1. baddeleyite (ZrO2), interstitial Zr, charge +3, spin 1/2, about C1 symmetry, nucleus: Zr with 7 O at 2.03 to 2.38 Å and 1 Zr at 2.57 Å, part of the defect and with the most spin: DD-PBE0 on HSE06 geometries (remark: hardly checked against measurements for such a metal; the orbital term is left out, and may be large; the isotropic part lacks core polarization) axial ⁹¹Zr hyperfine coupling b (A∥ = a + 2b) -18.6 MHz
2. HfZrO4 in Pc, Si on Hf's site, polar orthorhombic phase, Hf and Zr in alternate (001) planes, charge +1, spin 1/2, about C1 symmetry, nucleus: Zr with 7 O at 2.10 to 2.22 Å, 2.14 Å from the atom with the most spin: HSE (remark: the isotropic part lacks core polarization) axial ⁹¹Zr hyperfine coupling b (A∥ = a + 2b) 0.50 MHz